Simulation summary

We ran r2SCAN meta-GGA on a Ga atom (with a share of the trapped electrons; neighbours O at 1.86, 1.91 and 1.97 Å; nearest metal Ga at 2.44 Å; 1.61 Å from the defect) at an O vacancy holding one H (charge -1; as H on metal; the missing O was bonded to 3 Ga; nearest metals Ga at 1.5 Å, Ga at 1.6 Å, Ga at 2.1 Å, Ga at 2.7 Å and Ga at 3.4 Å) in amorphous mixed oxide of indium, gallium and zinc in the atomic proportions 1:4:1 (remark: a learned potential made the glass; metals trap two of the electrons, and in HSE06 such forms are almost never as stable as charge +1) and found that its defect-induced increase in the s-electron population of the atom's sphere is 0.10.
We ran r2SCAN meta-GGA on an In atom (with a share of the trapped electrons; neighbours O at 2.02, 2.23, 2.50 and 2.57 Å; H at 2.39 Å; nearest metal Zn at 2.46 Å; 1.86 Å from the defect) at an O vacancy holding one H (charge -1; as H on metal; the missing O was bonded to 1 In, 1 Ga and 2 Zn; nearest metals In at 1.9 Å, Ga at 1.9 Å, Zn at 2.4 Å, Zn at 2.4 Å and Zn at 3.4 Å) in amorphous mixed oxide of indium, gallium and zinc in the atomic proportions 2:1:3 (remark: a learned potential made the glass; it may ionize in a larger cell; metals trap two of the electrons, and in HSE06 such forms are almost never as stable as charge +1) and found that its defect-induced increase in the s-electron population of the atom's sphere is 0.23.
We ran r2SCAN meta-GGA on a Ga atom (with a share of the trapped electrons; neighbours O at 1.88, 1.89 and 1.91 Å; nearest metal In at 2.79 Å; 3.29 Å from the defect) at interstitial H (charge -1; as a hydroxyl; nearest metals Ga at 2.6 Å, Zn at 2.6 Å, Zn at 2.8 Å, In at 2.9 Å and In at 3.1 Å) in amorphous InGaZnO4 (remark: a learned potential made the glass; metals trap two of the electrons, and in HSE06 such forms are almost never as stable as charge +1) and found that its defect-induced increase in the s-electron population of the atom's sphere is 0.10.
We ran r2SCAN meta-GGA on an In atom (with a share of the trapped electrons; neighbours O at 2.14, 2.16 and 2.22 Å; nearest metal In at 2.72 Å; 3.39 Å from the defect) at interstitial H (charge -1; as a hydroxyl; nearest metals Zn at 2.5 Å, Zn at 2.6 Å, Ga at 2.7 Å, In at 2.8 Å and Ga at 3.0 Å) in amorphous mixed oxide of indium, gallium and zinc in the atomic proportions 2:1:1 (remark: a learned potential made the glass; the structure isn't a minimum in HSE06; metals trap two of the electrons, and in HSE06 such forms are almost never as stable as charge +1; includes a lasting rearrangement of the glass) and found that its defect-induced increase in the s-electron population of the atom's sphere is 0.19.
When a Zn atom (with a share of the trapped electrons; neighbours O at 1.98, 2.04 and 2.04 Å; nearest metal Zn at 2.49 Å; 1.51 Å from the defect) at an O vacancy (charge 0; the missing O was bonded to 4 Zn; nearest metals Zn at 1.5 Å, Zn at 1.5 Å, Zn at 1.8 Å, Ga at 2.9 Å and Zn at 3.0 Å) in amorphous Ga-Zn oxide (Ga:Zn = 1:2) is calculated with r2SCAN meta-GGA (remark: a learned potential made the glass), the defect-induced increase in the s-electron population of the atom's sphere is 0.05.
When an In atom (with a share of the trapped electrons; neighbours O at 2.15, 2.19, 2.30 and 2.46 Å; nearest metal Zn at 2.64 Å; 4.89 Å from the defect) at interstitial H (charge -1; as a hydroxyl; nearest metals Zn at 2.1 Å, In at 2.4 Å, Zn at 2.5 Å, Zn at 2.6 Å and Zn at 2.9 Å) in amorphous mixed oxide of indium, gallium and zinc in the atomic proportions 5:1:6 is calculated with r2SCAN meta-GGA (remark: a learned potential made the glass; the structure isn't a minimum in HSE06; it may ionize in a larger cell; metals trap two of the electrons, and in HSE06 such forms are almost never as stable as charge +1; includes a lasting rearrangement of the glass), the defect-induced increase in the s-electron population of the atom's sphere is 0.18.
We ran r2SCAN meta-GGA on an In atom (with a share of the trapped electrons; neighbours O at 2.10, 2.15, 2.25 and 2.30 Å; nearest metal In at 2.84 Å; 1.83 Å from the defect) at an O vacancy (charge 0; the missing O was bonded to 4 In; nearest metals In at 1.7 Å, In at 1.8 Å, In at 2.5 Å, Zn at 2.9 Å and In at 2.9 Å) in a-InZnO (In:Zn = 1:2) (remark: a learned potential made the glass; includes a lasting rearrangement of the glass) and found that its defect-induced increase in the s-electron population of the atom's sphere is 0.08.
We ran r2SCAN meta-GGA on a Ga atom (with a share of the trapped electrons; neighbours O at 1.90, 1.96 and 2.08 Å; nearest metal Zn at 2.38 Å; 4.02 Å from the defect) at an O vacancy holding one H (charge -1; as H on metal; the missing O was bonded to 1 In, 2 Ga and 1 Zn; nearest metals Zn at 1.8 Å, In at 2.2 Å, Ga at 2.4 Å, Ga at 3.1 Å and Zn at 3.4 Å) in amorphous mixed oxide of indium, gallium and zinc in the atomic proportions 1:2:1 (remark: a learned potential made the glass; it may ionize in a larger cell; metals trap two of the electrons, and in HSE06 such forms are almost never as stable as charge +1) and found that its defect-induced increase in the s-electron population of the atom's sphere is 0.21.
When a Ga atom (with a share of the trapped electrons; neighbours O at 1.92, 1.97 and 1.98 Å; nearest metal Ga at 2.54 Å; 2.86 Å from the defect) at interstitial H (charge -1; as a hydroxyl; nearest metals Zn at 2.4 Å, Ga at 2.4 Å, Ga at 2.9 Å, Ga at 3.1 Å and Ga at 3.6 Å) in a-GaZnO (Ga:Zn = 5:1) is calculated with r2SCAN meta-GGA (remark: a learned potential made the glass; metals trap two of the electrons, and in HSE06 such forms are almost never as stable as charge +1; includes a lasting rearrangement of the glass), the defect-induced increase in the s-electron population of the atom's sphere is 0.24.
We ran r2SCAN meta-GGA on a Ga atom (with a share of the trapped electrons; neighbours O at 1.87, 1.88 and 2.03 Å; nearest metal In at 2.68 Å; 3.89 Å from the defect) at interstitial H (charge -1; as a hydroxyl; nearest metals Ga at 2.4 Å, Ga at 2.5 Å, Ga at 2.5 Å, Ga at 2.8 Å and In at 2.9 Å) in a-InGaO (In:Ga = 1:1) (remark: a learned potential made the glass; it may ionize in a larger cell; metals trap two of the electrons, and in HSE06 such forms are almost never as stable as charge +1; includes a lasting rearrangement of the glass) and found that its defect-induced increase in the s-electron population of the atom's sphere is 0.11.
We ran r2SCAN meta-GGA on a Zn atom (with a share of the trapped electrons; neighbours O at 1.87, 1.91 and 2.28 Å; nearest metal Ga at 2.51 Å; 1.9 Å from the defect) at an O vacancy holding one H (charge -1; as H on metal; the missing O was bonded to 2 Ga and 2 Zn; nearest metals Ga at 1.5 Å, Ga at 1.6 Å, Zn at 1.9 Å, Zn at 2.4 Å and Zn at 2.9 Å) in a-GaZnO (Ga:Zn = 1:1) (remark: a learned potential made the glass; metals trap two of the electrons, and in HSE06 such forms are almost never as stable as charge +1) and found that its defect-induced increase in the s-electron population of the atom's sphere is 0.05.
When an In atom (with a share of the trapped electrons; neighbours O at 2.03, 2.17 and 2.17 Å; nearest metal In at 2.67 Å; 4.28 Å from the defect) at interstitial H (charge -1; as a hydroxyl; nearest metals Zn at 2.5 Å, Ga at 2.6 Å, Zn at 2.6 Å, Zn at 2.6 Å and In at 2.7 Å) in amorphous mixed oxide of indium, gallium and zinc in the atomic proportions 3:1:2 is calculated with r2SCAN meta-GGA (remark: a learned potential made the glass; it may ionize in a larger cell; metals trap two of the electrons, and in HSE06 such forms are almost never as stable as charge +1; includes a lasting rearrangement of the glass), the defect-induced increase in the s-electron population of the atom's sphere is 0.18.